[r²SCAN] SrMg6Cu6 [Immm]: interband ε2 (3 eV) = 6.5, interband ε2 (5 eV) = 3.2